First-principles data

We ran HSE06+SOC on Ru2As3P (Pm) and found that its intrinsic Seebeck coefficient at 600 K is 306 μV/K and its intrinsic Seebeck coefficient at 900 K is 174 μV/K. When Ba2Bi2O5 (P4/mmm) is calculated with r2SCAN+SOC (remark: The undoped crystal's own electrons and holes change the coefficient by 10 μV/K or more up to 10²⁰ per cm³ at 300 K, up to 10²⁰ at 600 K and up to 10²⁰ at 900 K, and the second set's often at heavier doping and lower temperature too. Those values, of which some even have their sign reversed, hang on the overlap, and on giving electrons and holes the same relaxation time. r2SCAN can close a real gap. HSE06 gives these bands no gap), the intrinsic Seebeck coefficient at 300 K is -14 μV/K, the intrinsic Seebeck coefficient at 600 K is -25 μV/K and the intrinsic Seebeck coefficient at 900 K is -33 μV/K. We ran r2SCAN+SOC on Ca2Pd3Ge (R-3m) (remark: The undoped crystal's own electrons and holes change the coefficient by 10 μV/K or more up to 10²¹ per cm³ at 300 K, up to 10²¹ at 600 K and up to 10²¹ at 900 K, and the second set's often at heavier doping and lower temperature too. Those values, of which some even have their sign reversed, hang on the overlap, and on giving electrons and holes the same relaxation time) and found that its Sa (undoped, 300 K) is -2 μV/K, its Sa (undoped, 600 K) is -4 μV/K, its Sa (undoped, 900 K) is -6 μV/K, its undoped c-axis Seebeck coefficient at 300 K is -13 μV/K, its undoped c-axis Seebeck coefficient at 600 K is -22 μV/K and its undoped c-axis Seebeck coefficient at 900 K is -27 μV/K. We ran HSE06+SOC on GeSi2As3 (C2/m) and found that its intrinsic Seebeck coefficient at 600 K is -194 μV/K and its intrinsic Seebeck coefficient at 900 K is -123 μV/K. When SnNb3S6 (P63/mcm) is calculated with HSE06+SOC, the intrinsic Seebeck coefficient at 300 K is 10 μV/K, the intrinsic Seebeck coefficient at 600 K is 21 μV/K and the intrinsic Seebeck coefficient at 900 K is 32 μV/K. When weberite-type Na2Te2O7 is calculated with r2SCAN+SOC (remark: The holes are so heavy that they may hop rather than move in bands, which the calculation assumes), the intrinsic Seebeck coefficient at 900 K is -820 μV/K. When Mg5ZnN4 (Pmmn) is calculated with r2SCAN+SOC, the intrinsic Seebeck coefficient at 900 K is -557 μV/K. When Cu2MgSiTeSe3 (Cm) is calculated with r2SCAN+SOC (remark: The undoped crystal's own electrons and holes change the coefficient by 10 μV/K or more up to 10¹⁸ per cm³ at 900 K, and the second set's often at heavier doping and lower temperature too. Those values hang on the gap, and on giving electrons and holes the same relaxation time. r2SCAN usually makes a gap too narrow. HSE06 gives these bands a gap of 1.70 eV), the thermopower S (undoped, best-conducting direction, 600 K) is -368 μV/K, the thermopower S (undoped, best-conducting direction, 900 K) is -258 μV/K, the thermoelectric power of the undoped crystal along its second-best conducting axis at 600 K is -700 μV/K, the thermoelectric power of the undoped crystal along its second-best conducting axis at 900 K is -464 μV/K, the thermoelectric power of the undoped crystal along its least conducting principal axis at 600 K is -805 μV/K and the thermoelectric power of the undoped crystal along its least conducting principal axis at 900 K is -508 μV/K. We ran r2SCAN+SOC on Ca3ZnON2 (P4/mmm) (remark: The undoped crystal's own electrons and holes change the coefficient by 10 μV/K or more up to 10¹⁹ per cm³ at 900 K, and the second set's often at heavier doping and lower temperature too. Those values hang on the gap, and on giving electrons and holes the same relaxation time. r2SCAN usually makes a gap too narrow. HSE06 gives these bands a gap of 1.47 eV) and found that its Sa (undoped, 600 K) is 26 μV/K, its Sa (undoped, 900 K) is 10 μV/K, its undoped c-axis Seebeck coefficient at 600 K is -55 μV/K and its undoped c-axis Seebeck coefficient at 900 K is -76 μV/K. We ran r2SCAN+SOC on Pd5SnSi (P4/mmm) (remark: The undoped crystal's own electrons and holes change the coefficient by 10 μV/K or more up to 10²⁰ per cm³ at 300 K, up to 10²¹ at 600 K and up to 10²¹ at 900 K, and the second set's often at heavier doping and lower temperature too. Those values hang on the overlap, and on giving electrons and holes the same relaxation time) and found that its intrinsic Seebeck coefficient at 300 K is 4 μV/K, its intrinsic Seebeck coefficient at 600 K is 7 μV/K and its intrinsic Seebeck coefficient at 900 K is 9 μV/K. When BiInWO6 (P-31c) is calculated with r2SCAN+SOC, the intrinsic Seebeck coefficient at 900 K is 71 μV/K. We ran r2SCAN+SOC on AgScSe2 (P-3m1) (remark: The undoped crystal's own electrons and holes change the coefficient by 10 μV/K or more up to 10¹⁸ per cm³ at 900 K, and the second set's often at heavier doping and lower temperature too. Those values hang on the gap, and on giving electrons and holes the same relaxation time. r2SCAN usually makes a gap too narrow. HSE06 gives these bands a gap of 1.38 eV) and found that its Sa (undoped, 600 K) is 175 μV/K, its Sa (undoped, 900 K) is 88 μV/K, its undoped c-axis Seebeck coefficient at 600 K is 245 μV/K and its undoped c-axis Seebeck coefficient at 900 K is 342 μV/K. We ran r2SCAN+SOC on AgIn5Te8 (P-42m) (remark: The undoped crystal's own electrons and holes change the coefficient by 10 μV/K or more up to 10¹⁸ per cm³ at 600 K and up to 10¹⁹ at 900 K, and the second set's often at heavier doping and lower temperature too. Those values, of which some even have their sign reversed, hang on the gap, and on giving electrons and holes the same relaxation time. r2SCAN usually makes a gap too narrow. HSE06 gives these bands a gap of 0.90 eV) and found that its Sa (undoped, 300 K) is -537 μV/K, its Sa (undoped, 600 K) is -332 μV/K, its Sa (undoped, 900 K) is -235 μV/K, its undoped c-axis Seebeck coefficient at 300 K is -709 μV/K, its undoped c-axis Seebeck coefficient at 600 K is -486 μV/K and its undoped c-axis Seebeck coefficient at 900 K is -397 μV/K. We ran r2SCAN+SOC on YWB4 (Pbam) (remark: The undoped crystal's own electrons and holes change the coefficient by 10 μV/K or more up to 10¹⁸ per cm³ at 300 K, up to 10¹⁹ at 600 K and up to 10²⁰ at 900 K, and the second set's often at heavier doping and lower temperature too. Those values, of which some even have their sign reversed, hang on the gap, and on giving electrons and holes the same relaxation time. r2SCAN usually makes a gap too narrow. HSE06 gives these bands a gap of 0.44 eV) and found that its undoped c-axis Seebeck coefficient at 300 K is 266 μV/K, its undoped c-axis Seebeck coefficient at 600 K is 128 μV/K and its undoped c-axis Seebeck coefficient at 900 K is 53 μV/K. We ran r2SCAN+SOC on LiSrN (P42/mmc) (remark: The undoped crystal's own electrons and holes change the coefficient by 10 μV/K or more up to 10¹⁸ per cm³ at 600 K and up to 10¹⁹ at 900 K, and the second set's often at heavier doping and lower temperature too. Those values, of which some even have their sign reversed, hang on the gap, and on giving electrons and holes the same relaxation time. r2SCAN usually makes a gap too narrow. HSE06 gives these bands a gap of 1.14 eV) and found that its Sa (undoped, 600 K) is -462 μV/K, its Sa (undoped, 900 K) is -329 μV/K, its undoped c-axis Seebeck coefficient at 600 K is -322 μV/K and its undoped c-axis Seebeck coefficient at 900 K is -235 μV/K. When BaYAgTeSe2 (Cmcm) is calculated with HSE06+SOC, the intrinsic Seebeck coefficient at 900 K is 31 μV/K.